Compound	Space group	Case	Theory	Remark	Result
Si2H4O2SSe	Pc	at 2 GPa	DD-RSH-CAM	-	calculated band gap 5.47 eV
Co3Fe2Ge	P-3m1	-	LDA	-	formation energy -0.11 eV per atom
Hg2Mg2CsAs3	Pmmm	-	vdW-DF	doubtful: it includes the strain energy of another functional's geometry	formation energy -0.52 eV per atom
Sc4Sb2PSe	P4/mmm	on the lattice of Sc4As2PSe	HISS	-	bulk modulus 133 GPa